Calculated properties

Formula	Symmetry	Case	Theory	Result	experiment
ScCo3Ge2	P6_3/mmc	without spin polarization	r2SCAN meta-GGA	formation energy from the elements -0.3 eV atom⁻¹	-
K2BaSnTe4	I-42m	(100) surface	r2SCAN meta-GGA	valence band maximum below the vacuum level 5.4 eV	-
Fe5Nb(PO4)6	R3	-	r2SCAN+U	formation energy from the elements -2.3 eV atom⁻¹	-
AgZnInTe3	Cm	-	HSE06 hybrid DFT	computed electronic band gap 1.0 eV	-
KZrF5	P-1	-	PBE0	computed electronic band gap 8.9 eV	-
CuCd2GaS4	Cm	-	r2SCAN meta-GGA	incompressibility 64 GPa	-
La3In2Ga3O12	Ia-3d	-	r2SCAN with independent particles and HSE06's gap	V-number 40.5	-
AcHgTl	P6_3/mmc	-	r2SCAN+rVV10	mean atomic volume 30 Å³/atom	-
LiNbO3-type MgSnO3	-	temperature: 300, grain: 20	r2SCAN meta-GGA	phonon thermal conductivity κ_ph in the direction where it is highest, from the Boltzmann equation with r2SCAN at room temperature 20.51 W/mK; lattice contribution to the thermal conductivity at room temperature (directional average, single isotope per element, r2SCAN + BTE) 18.37 W/mK; four-phonon scattering fraction for heat-carrying modes at room temperature from the Boltzmann transport equation with r2SCAN 2.7 %; Λ at κ_cum/κ_L = 0.5 (r2SCAN phonon BTE, 300 K) 91.0 nm; κ_ph,a (300 K, r2SCAN BTE) 16.57 W/mK; lattice thermal cond. κ_latt ∥ b (T = 300 K, r2SCAN, Boltzmann eq.) 16.57 W/mK	MgSnO3 (phase not stated): thermal conductivity = 0.0761 W/(cm K) (317.3 K, bulk density 5.18 g/cm3, water absorption 0.26%)
VPd6Al	P4/mmm	-	r2SCAN meta-GGA	shear modulus of elasticity 69 GPa; elastic modulus 185 GPa	-
β-ThSi2(20-21) slab	-	-	r2SCAN meta-GGA	surface formation energy 1.0 J/m^2	-
VCr8(101) slab	I4/mmm	-	r2SCAN meta-GGA	electron work function 3.7 eV	-
MgAl2SiN4	Pmn2_1	temperature: 900, bands: hse06, carriers: holes, doping: 19	phonons at Γ and the response to a field (r2SCAN+rVV10)	relative permittivity ε_r (static, AMSET input) 8.2; effective polar optical phonon energy 108 meV	-
BaCdSbF	P4/nmm	-	HSEsol	net magnetization 0.0 μB per atom	-
Li4HgBi3(103) slab	P4/mmm	-	r2SCAN+rVV10	electron work function 3.9 eV	-
BaMn2Sb2	I4/mmm	-	r2SCAN meta-GGA	incompressibility 40 GPa	-
La4Cu	I4/m	-	DFT (PBEsol)	computed electronic band gap 0.0 eV	-
spinel Yb2FeS4	-	-	r2SCAN meta-GGA	net magnetization 0.9 μB per atom	-
α-PbO2-type ZnF2	-	-	fully quasi-harmonic phonons in HSE06 (with r2SCAN's k-mesh correction)	α_V/3 (300 K, full QHA, HSE06) 12.0 ppm/°C	ZnF2 (P42/mnm): linear thermal expansion coefficient = 9.8 10⁻⁶/K
monoclinic InNbO4(010) slab	-	-	r2SCAN meta-GGA	valence band maximum below the vacuum level 7.3 eV	-
VMo	Cmmm	-	r2SCAN meta-GGA	formation energy from the elements -0.1 eV atom⁻¹	-
Pt4Cu3Ge	I4/mmm	-	r2SCAN meta-GGA	calculated density 15.77 g/cc; energy relative to competing phases 6 meV per atom; cohesive energy E_c 5.06 eV atom⁻¹; DOS at the Fermi level 0.34 per eV per atom	-
B2 LiMg	-	-	r2SCAN+rVV10	Drude plasma frequency for E ∥ a 7.28 eV; plasma frequency for light polarized along b 7.28 eV; c-axis plasma frequency 7.28 eV; max. eigenvalue of the ω_p tensor 7.28 eV	-
Ta4N5	I4/m	-	DFT (PBEsol)	electron-phonon resistivity at 300 K 35 μΩ-cm	-